First-principles data

Within DFT-PBEsol, a two-dimensional structure of GeS (remark: without LO-TO splitting) is found to have a highest Γ-point phonon frequency of 333 cm-1.
gallium aluminum phosphide (Ga3AlP4) (Amm2) (at 1.5 GPa) was studied in rSCAN, where its direction-averaged hole mass mh (harmonic mean) equals 0.258 mₑ.